Crystal, Space group, Case, Method, Remark, Result
(100)-oriented Pd8GaTe2 surface, No. 2, 8.1 Å film, HSE, doubtful: it includes the strain energy of another functional's geometry, specific surface energy 1.0 J m-2
(110)-oriented TiHfNbC3 surface, No. 107, 6.7 Å film, r²SCAN, -, work function φ 3.7 eV
(001)-oriented Pb2CdS3 surface, No. 71, 18.2 Å film, r²SCAN, -, mean nearest-neighbour (NN) spacing 2.777 Å; slab thickness d between the centres of the outermost atoms 16.22 Å; minimum distance between any two atoms 2.583 Å
(001)-oriented LaNi4In6 surface, No. 121, 14.2 Å film, r²SCAN, -, work function φ 4.4 eV